First-principles data

Crystal & Symmetry & Theory & Result \\
\hline
MgTiCo2 & P4/mmm & DFT (r2SCAN) & mean Bader charge (Mg) 1.55 e; mean Bader charge (Ti) 1.30 e; mean Bader charge (Co) -1.43 e \\
CsSrVO4 & P21/m & DFT (r2SCAN) & mean electron effective mass 4.40 electron masses \\
AgMnCl5 & #9 & r2SCAN+U+rVV10 & nearest neighbours (Mn–Cl) 2.24 Å; nearest neighbours (Ag–Cl) 2.45 Å \\
Ca3Ag8Sn & #160 & DFT (r2SCAN) & plasma frequency 3.10 eV; rms Fermi velocity 5.20 ×10⁵ m/s; resistivity times mean free path 27.9 ×10⁻¹⁶ Ω m²; lowest plasma frequency 2.96 eV; highest plasma frequency 3.36 eV; resistivity times mean free path along best axis 24.4 ×10⁻¹⁶ Ω m² \\
CaLa3 & P4/mmm & DFT (r2SCAN) & resistivity times mean free path along worst axis 32.5 ×10⁻¹⁶ Ω m² \\
CsIn7S9 & #59 & r2SCAN+rVV10 & hole mass (along c) 1.4 m_e; hole mass (along a) 3.1 m_e; hole mass (along b) 8.2 m_e \\
RbPbRhF6 & #74 & DFT (r2SCAN) & energy above hull 33 meV/atom; cohesive energy 3.94 eV/atom; density 5.43 g/cm³; formation energy with spin-orbit coupling -2.316 eV/atom \\
Sr2AgAu4Ga3 & P-4m2 & DFT (r2SCAN) & electrons per atom (filled shells, Ga 4p) 2.6; band centre from the Fermi level (filled shells, Ga 4p) -2.97 eV \\
Sc4Ru2PdIn & #166 & DFT (r2SCAN) & interband ε2 (0.5 eV) 121; interband ε2 (0.75 eV) 61; interband ε2 (1 eV) 38; interband ε2 (1.25 eV) 20; interband ε2 (1.5 eV) 14; interband ε2 (2 eV) 12 \\
BaAgAu2Zn2 & #164 & DFT (r2SCAN) & plasma frequency 4.67 eV; rms Fermi velocity 7.86 ×10⁵ m/s; resistivity times mean free path 19.3 ×10⁻¹⁶ Ω m²; lowest plasma frequency 2.37 eV; highest plasma frequency 5.47 eV; resistivity times mean free path along best axis 14.7 ×10⁻¹⁶ Ω m² \\
TlLaCdCl6 & #163 & r2SCAN+rVV10 & computed least direct gap 3.96 eV; computed band gap with spin-orbit coupling 3.92 eV \\
GdRu2SiC & #63 & DFT (r2SCAN) & mean interband ε2 from 800 to 2500 nm 30 \\